Computed values

WTi2C2Si (P63/mmc), Sn substituting for Si, 1 in 8 by HSE06 -> substitution energy 0.6 eV
ZrTi2GeO8 (Cmm2), (010) surface, 9.9 Å film by r2SCAN -> E_vac − E_VBM 7.3 eV
C40 NbSi2 (P6222, #180) by SCAN -> near-Fermi-level density of states (DOS, window half-width ≈ 0.4 eV) 0.308 states/eV per atom
YTiIr2Al (I-4m2, #119) by PBEsol -> near-Fermi-level density of states (DOS, window half-width ≈ 0.4 eV) 0.730 states/eV per atom
Mg6InBi5 (P-1, #2) by HSE06 -> near-Fermi-level density of states (DOS, window half-width ≈ 0.4 eV) 0.303 states/eV per atom
NbVB (I4/mmm, #139) by r2SCAN -> near-Fermi-level density of states (DOS, window half-width ≈ 0.2 eV) 0.442 states/eV per atom
NbPt12Al3 (P4/mmm, #123), neutral Al monovacancy (VAl) (site 2 of 2), 32-atom cell, μi = μi(pure element) by r2SCAN+SOC (remark: doubtful: it includes the strain energy of another functional's geometry) -> formation enthalpy 3.4 eV
ordered SrSe0.8Te0.2 (001) surface (I4/m, #87), d_slab = 12.6 Å by MACE-MPA-0 (machine-learned potential) -> specific surface energy 0.3 J/m2
K3HfTa2O9 (P-3m1, #164), W-on-Ta substitution (WTa), 1 out of 6 by SCAN+rVV10 -> near-Fermi-level density of states (DOS, window half-width ≈ 0.4 eV) 0.353 states/eV per atom
CuAlTe2 (I-42d, #122) by BLYP -> calculated maximum gap around the Fermi energy 0.793 eV, calculated highest occupied to lowest unoccupied eigenvalue gap 0.793 eV [observed: band gap = 2.06 eV (chalcopyrite, 300 K)]
Cs5HF4 (110) surface (I4/m, #87), d_slab = 13.4 Å by HSE06 -> E_vac − E_VBM 3.7 eV
W (Pm-3n, #223), Sn on a lattice site (SnW) (14-fold site), 1 out of 32 by PBEsol -> substitution energy 1.7 eV
SrAgBi (11-20) surface (P63mc, #186), d_slab = 9.8 Å by PBEsol -> E_vac − E_VBM 3.6 eV
TiIr2RhAl4 (R-3m) by HISS (remark: not the ground state) -> near-Fermi-level density of states (DOS, window half-width ≈ 0.2 eV) 0.240 states/eV per atom, electron spin polarization in an energy window around EF 56.96 %, maximum local spin moment 1.169 μ_B
NbW3SSe7 (Pm, #6), neutral W monovacancy (VW) (site 3 of 3), 24-atom cell, μi = μi(pure element) by rev-vdW-DF2 (remark: doubtful: it includes the strain energy of another functional's geometry) -> formation enthalpy 4.2 eV
Ta2Rh (I4/mcm), (101) surface, 11.9 Å film by r2SCAN -> specific surface energy 2.7 J/m2
Cr3Rh4 (100) surface (I4/mmm, #139), d_slab = 6.6 Å by PBEsol (remark: doubtful) -> electron work function 4.4 eV
HfTiAuCu (P4mm, #99), Co-on-Cu substitution (CoCu), 25% Co doping by TM -> near-Fermi-level density of states (DOS, window half-width ≈ 0.4 eV) 0.733 states/eV per atom
ordered ZnS0.125Te0.875 (R3m, #160), neutral Te monovacancy (VTe) (site 5 of 7), 48-atom cell, μi = μi(pure element) by PET-OMAD-S (machine-learned potential) (remark: doubtful: the cells may differ in a second way, such as a distortion that only some of them made, so their differences needn't come from the stated change) -> formation enthalpy 3.0 eV
MnNi5 (010) surface (Cmmm, #65), d_slab = 15.7 Å by HSEsol -> near-Fermi-level density of states (DOS, window half-width ≈ 0.2 eV) 0.288 states/eV per atom, electron spin polarization in an energy window around EF -21.79 %, maximum local spin moment 3.831 μ_B
ordered CuIn0.5Al0.5Se2 (100) surface (I-42m, #121), d_slab = 5.7 Å by HSE12 -> E_vac − E_CBM 3.7 eV
Ni3Pd3AgBi (Amm2, #38) by PET-OMat-S (machine-learned potential) -> E_form 0.0 eV/atom
In2B2PAs3 (Cm, #8), neutral As monovacancy (VAs) (next to 2 B), 32-atom cell, μi = μi(pure element) by PET-OMat-S (machine-learned potential) -> formation enthalpy 0.1 eV
Ti2NbSn (Ama2) by PET-OMat-S (machine-learned potential) -> Voigt–Reuss–Hill shear modulus 24.18 GPa, E_Hill 67.93 GPa, Poisson's ratio (Voigt–Reuss–Hill average) 0.405, vL (polycrystal) 4.664 km/s, polycrystalline transverse sound velocity 1.866 km/s, θD from the mean sound velocity 238.5 K